| Compound | Symmetry | Method | Result |
|---|---|---|---|
| RhPtAl2 | Cmmm | HSE06 | lowest zone-centre optic mode frequency (negative when imaginary) 26.58 cm-1 |
| Co2Al2Si | C2/m | r2SCAN | V/N 12.7 Å^3/atom |